Task: estimate the r2SCAN + spin-orbit coupling result for CB electrons in Pt₃Ge (#140) (remark: The undoped crystal's own electrons and holes change the coefficient by 10 μV/K or more up to 10²⁰ per cm³ at 300 K, up to 10²¹ at 600 K and up to 10²¹ at 900 K, and the second set's often at heavier doping and lower temperature too. Those values, of which some even have their sign reversed, hang on the overlap, and on giving electrons and holes the same relaxation time. HSE06 gives these bands no gap).
Answer: highest power factor normalised by the relaxation time at room temperature 5.8 ×10¹⁰ W/(m K² s), highest power factor normalised by the relaxation time at 600 K 8.7 ×10¹⁰ W/(m K² s) and highest power factor normalised by the relaxation time at 900 K 8.7 ×10¹⁰ W/(m K² s)

Q: What does HSE06 + spin-orbit coupling give for valence-band holes in CsSbS₂ (#14)?
A: The highest power factor normalised by the relaxation time at room temperature is 24 ×10¹⁰ W/(m K² s), the highest power factor normalised by the relaxation time at 600 K is 30 ×10¹⁰ W/(m K² s) and the highest power factor normalised by the relaxation time at 900 K is 30 ×10¹⁰ W/(m K² s).

Task: estimate the HSE06 + spin-orbit coupling result for electrons in Mg4P6N12S (I-43m).
Answer: highest power factor normalised by the relaxation time at room temperature 2.8 ×10¹⁰ W/(m K² s), highest power factor normalised by the relaxation time at 600 K 7.6 ×10¹⁰ W/(m K² s) and highest power factor normalised by the relaxation time at 900 K 15 ×10¹⁰ W/(m K² s)

Q: What does r2SCAN + spin-orbit coupling give for CB electrons in ordered Hg₀.₅Cd₀.₅Se (#8) (remark: The undoped crystal's own electrons and holes change the coefficient by 10 μV/K or more up to 10¹⁸ per cm³ at 600 K and up to 10¹⁹ at 900 K, and the second set's often at heavier doping and lower temperature too. Those values hang on the gap, and on giving electrons and holes the same relaxation time. r2SCAN usually makes a gap too narrow. HSE06 gives these bands a gap of 0.54 eV)?
A: The (PF/τ)_max (300 K, abs(S) ≥ 100 μV/K) is 0.46 ×10¹⁰ W/(m K² s), the (PF/τ)_max (600 K, abs(S) ≥ 100 μV/K) is 1.6 ×10¹⁰ W/(m K² s) and the (PF/τ)_max (900 K, abs(S) ≥ 100 μV/K) is 3.3 ×10¹⁰ W/(m K² s).